According to r²SCAN+SOC, gallium replacing gold in Au₂Nb₃ in I4/mmm (1 in 10) has a ΔE_sub of 0.01 eV.